Computed values

We ran PBEsol (partly with r2SCAN force constants) + T-matrix and Boltzmann transport on H on C's site in 4H-SiC (space group P63mc) (4H polytype, quasi-cubic (k) C site, charge -1, H relaxed off the site, no free-carrier scattering, 1e20 defects/cm³) (remark: the same calculation in r2SCAN missed its lab check on dopants that give free carriers; the defect's scattering is probably a little low; from a small supercell, whose images affect the defect strongly; rough, as a distortion around the defect is nearly unstable) and found that its average inverse phonon lifetime due to defects at 2 THz is 11 ns⁻¹, its average inverse phonon lifetime due to defects at 3 THz is 270 ns⁻¹, its average inverse phonon lifetime due to defects at 4 THz is 220 ns⁻¹, its average inverse phonon lifetime due to defects at 6 THz is 130 ns⁻¹, its average inverse phonon lifetime due to defects at 8 THz is 130 ns⁻¹ and its average inverse phonon lifetime due to defects at 12 THz is 140 ns⁻¹.
When an iron-on-gallium substitution (Fe_Ga) in indium gallium zinc oxide (space group R3m, #160) (ordered cell, 1 × 10²⁰ defects per cm³, each with charge +1 and 4 unpaired electrons, no phonon scattering by free carriers) is calculated with r2SCAN + T-matrix and Boltzmann transport (remark: this method missed its lab check on dopants that give free carriers; the defect's scattering is probably a little low; leaves out scattering by the defect's spin or reorientation; the change in the bonds probably reaches beyond the atoms calculated; the real, disordered material conducts heat much less well), the average inverse phonon lifetime due to defects at 1 THz is 0.053 ns⁻¹ and the average inverse phonon lifetime due to defects at 1.5 THz is 0.24 ns⁻¹.